{"formula": "Y2Bi2Ni2ThO4(1 0 5)", "sg": "I4/mmm", "xc": "PET-MAD", "E_ads(CO2, molecular) (MLIP energies and geometries) [eV]": -0.80}